compound	symmetry	system	functional	remark	substitution energy [eV]
HfAt4	P-1	Zr substituting for Hf, 1 in 6	HSE06+D3(BJ)	doubtful: it includes the strain energy of another functional's geometry	-0.1
Pd2Si	Fm-3m	As substituting for Si, 1 in 8	PET-OMAD-S (machine-learned potential)	-	1.3